Simulation summary

When an In atom (with a share of the trapped electrons; neighbours O at 2.25, 2.25, 2.30 and 2.39 Å; nearest metal In at 3.01 Å; 3.86 Å from the defect) at interstitial H (charge -1; as a hydroxyl; nearest metals Ga at 2.5 Å, Zn at 2.7 Å, In at 2.7 Å, Zn at 3.1 Å and In at 3.2 Å) in amorphous InGaZnO_x (In/Ga/Zn molar ratio 4/1/1) is calculated with LAK ΔSCF on r2SCAN geometries (remark: not checked against measurements; a learned potential made the glass; it may ionize in a larger cell; metals trap two of the electrons, and in HSE06 such forms are almost never as stable as charge +1; without the cell's charged background, about 0.2 eV higher per unit of positive charge), the core-electron binding energy shift ΔCEBE of In 3d from the In mean in the defect-free film is -0.34 eV.
When CuCo2S4 in Fd-3m (r2SCAN structure) is calculated with LAK, the ρ₀λ figure of merit in the constant-mean-free-path approximation is 20.3 ×10⁻¹⁶ Ω m².
When the band of the O-C stretch of CH3 bonded to O (mixed with the skeletal bend at Si bonded to C and three O; 2 modes per cell) at the reacting site after the step O-H* + Si(nPr)(OMe)3 → O-Si(nPr)(OMe)2* + MeOH on α-cristobalite SiO₂(101) surface with 4.9 single silanol groups per nm² (in-plane cell area of 1.6 nm²) is calculated with rev-vdW-DF2 (remark: such values missed their lab check in r2SCAN+rVV10; the product may have lower forms), the mean harmonic wavenumber weighted by IR intensity is 1058 cm^-1.
When an In atom (bonded to 6 O at 2.11 to 2.25 Å) (the higher in coupling of 2 such) in In₂O₃ with an amorphous structure (non-defective cell, melt-quench realization 4) is calculated with HSE06 on r2SCAN geometries (remark: such values missed their lab check, which had only other elements; a learned potential made the glass), the ¹¹⁵In quadrupolar coupling constant C_Q is 192 MHz.